Computed values

| Formula | Method | Remark | 0 K bond dissociation energy [eV] |
|---|---|---|---|
| gas-phase dissociation InMe2(nBu) → InMe(nBu) + CH3 | CCSD(T)//ωB97X-D3(BJ) | not checked against measurements | 2.73 |
| the gas-phase dissociation V(NtBu)Cl3 → VCl3 + NtBu | PBE0-D3(BJ)//ωB97X-D3(BJ) | not checked against measurements; the double hybrid and the other functionals disagree | 3.62 |